Calculations on gaseous PdCp(allyl) (name: (allyl)(cyclopentadienyl)palladium) with ωB97X-D3(BJ) yield a distance from the Pd centre to the nearest ligand C atom of 2.076 Å, a maximum Pd–C distance (central atom to ligand) of 2.432 Å and a Cp-Pd-allyl angle of 174 degrees.